Calculated properties

- Cs2SnBr4I2 (I4/mmm), at the lattice parameters of Cs2SnCl4I2: r²SCAN mean distance to the closest neighbouring atom 2.943 Å, d_avg (Br site to first-shell neighbours) 2.638 Å
- Sc2Cu6Ge (C2/m), +3% strain along [100], no Poisson relaxation: r²SCAN mean distance to the closest neighbouring atom 2.469 Å, distance from scandium to the closest atom in its first coordination shell 2.788 Å, longest center-to-vertex distance in the Sc coordination polyhedron 3.512 Å